Computed values

W2Mo2Te5SSe2 [Cm], ε_biax = +1.2% in the (100) plane | r2SCAN+rVV10 | unit-cell parameter a 28.12 Å | b-axis length 3.473 Å | lattice parameter c 6.007 Å | mass density 8.039 g/cm³ | avg. NN distance rNN 2.589 Å | minimum distance from Te to its nearest neighbors 2.714 Å